Simulation summary

Within r²SCAN, BaFeNiAs2 (space group I-4m2) is found to have an average Bader charge of Ba of 1.32 e, an average Bader charge of Fe of 0.54 e, an average Bader charge of Ni of 0.01 e and an average Bader charge of As of -0.94 e.

LaMnNi3Al (space group P-6m2) was studied in r²SCAN, where its reflectivity at 450 nm equals 50 %, its reflectivity at 550 nm equals 52 %, its reflectivity at 633 nm equals 56 % and its reflectivity at 650 nm equals 56 %.

Within r2SCAN+rVV10, Y2Ti2O5Te2 (space group I4/mmm) is found to have a C_abs/V of a small sphere in water (400–700 nm) of 6.0 μm²/μm³ and a C_abs/V of a small sphere in water (700–1350 nm) of 1.6 μm²/μm³.

NaAgMgF4 (space group Imma) was studied in r²SCAN, where its occupation n_4d per Ag atom equals 9.9, its VBM-referenced center of mass of the occupied Ag 4d partial DOS equals -0.70 eV, its occupation n_2p per F atom equals 5.8 and its VBM-referenced center of mass of the occupied F 2p partial DOS equals -3.47 eV.

Within r²SCAN, Ca3Pt3Ga8 (space group Immm) is found to have a plasma frequency ω_p of 4.10 eV, an rms Fermi velocity ⟨v_F²⟩^(1/2) of 6.17 ×10⁵ m/s, a ρλ of 19.2 ×10⁻¹⁶ Ω m², a plasma frequency along the direction where it is lowest of 3.46 eV, a maximum plasma energy ħω_p of 4.58 eV and a product of resistivity and electron mean free path along the most favourable axis of 14.5 ×10⁻¹⁶ Ω m².

Within r2SCAN+rVV10, TmPaS4 (space group P2/m) is found to have a hole mass m_h at 6 degrees from [10−1] of 0.57 m_0, a hole effective mass along b of 1.2 m_0 and a hole mass m_h at 12 degrees from [101] of 3.4 m_0.

Within r²SCAN, Ti3Si (space group I-4) is found to have a Ti 3d projected DOS at the Fermi level (states/eV per Ti atom) of 1.03 and a Si 3p projected DOS at the Fermi level (states/eV per Si atom) of 0.13.

FeAu2 (space group C2/m) was studied in r²SCAN, where its product of resistivity and electron mean free path along the least favourable axis equals 23.5 ×10⁻¹⁶ Ω m².

La2N2Te (space group C2/c) was studied in r²SCAN, where its valence-band separation E_v1 − E_v2 equals 0.13 eV.

La2Pd3PtAl4 (space group P-4m2) was studied in r²SCAN, where its occupation n_5d per La atom equals 2.1, its occupied La 5d band centre relative to E_F equals -2.39 eV, its occupation n_4f per La atom equals 0.2, its occupied La 4f band centre relative to E_F equals -1.99 eV, its occupation n_4d per Pd atom equals 9.3 and its occupied Pd 4d band centre relative to E_F equals -3.65 eV.

Within r²SCAN, Ca3CuAl4 (space group Pmmn) is found to have a C_abs/V of a small sphere in water (400–700 nm) of 19 μm²/μm³ and a C_abs/V of a small sphere in water (700–1350 nm) of 5.2 μm²/μm³.

Within r²SCAN, Zr2Pt2Zn15 (space group R-3m) is found to have a real part of the relative permittivity at 633 nm of -3.5 and an imaginary part of the dielectric function at 633 nm of 17.

Y6Mg2ON (space group Fm-3m) was studied in r²SCAN, where its volume equals 22.9 Å³/atom.

Nb2Pd3 (space group I4/mmm) was studied in r²SCAN, where its shear elastic modulus equals 70.5 GPa, its E-modulus equals 189 GPa, its Poisson ratio equals 0.34, its theoretical density equals 10.6 g/cc, its bulk modulus under hydrostatic loading equals 195 GPa and its universal anisotropy index A^U equals 1.7.

Within r²SCAN, MnAlGe (space group Pnma) is found to have an electronic DOS at the Fermi energy of 0.37 per eV per atom.

Sc2RhGa (space group P4/mmm) was studied in r²SCAN, where its average Bader charge of Sc equals 1.51 e, its average Bader charge of Rh equals -1.77 e and its average Bader charge of Ga equals -1.26 e.